DFT results

r2SCAN+rVV10 predicts that O adatom on clean Cu(111) (surface concentration 1.14E14 cm-2) has a shortest bond from adsorbate O to surface Cu of 1.87 angstrom.